Simulation summary

HISS gives Lu substituting for Y in YMn2PN (Cmcm) (1 in 6) a M$_{tot}$ per cell of 37.46 μB and a maximum local spin moment of 2.859 μB.
TPSS predicts that a Sb substitutional on Mg ($\mathrm{Sb_{Mg}}$) in orthorhombic MgSiN$_2$ (Pna2$_1$) (1 in 8) has a M$_{tot}$ per cell of 1 μB and a maximum local spin moment of 0.275 μB.
r2SCAN gives Sn substituting for V in scheelite-type LuVO4 (I41/a) (1 in 4) a M$_{tot}$ per cell of 1 μB and a maximum local spin moment of 0.145 μB.
HSE06 predicts that a neutral Rb vacancy (site 3 of 3) in Rb3KCu2P2 (Pm) (32-atom cell) (remark: doubtful) has a M$_{tot}$ per cell of 1 μB.
r²SCAN+rVV10 gives a Mn substitutional on Zn ($\mathrm{Mn_{Zn}}$) in ordered Cd$_{0.75}$Zn$_{0.25}$S$_{0.75}$Te$_{0.25}$ (Cm) (1 in 4) a M$_{tot}$ per cell of 5 μB and a maximum local spin moment of 4.373 μB.
PBEsol+D3 gives a neutral Zn vacancy ($\mathrm{V_{Zn}}$) in LiNbO3-type PbZnO$_3$ (40-atom cell) a M$_{tot}$ per cell of 1.997 μB and a maximum local spin moment of 0.200 μB.
r2SCAN predicts that a C substitutional on O ($\mathrm{C_{O}}$) (next to 3 Al and 1 Ti) in pseudobrookite-type TiAl$_2$O$_5$ (1 in 30) has a M$_{tot}$ per cell of 2 μB and a maximum local spin moment of 1.019 μB.
SOGGA11 predicts that an As substitutional on Se ($\mathrm{As_{Se}}$) (site 3 of 3) in ordered SiS$_{0.5}$Se$_{1.5}$ (Cm) (1 in 18) has a M$_{tot}$ per cell of 1 μB and a maximum local spin moment of 0.309 μB.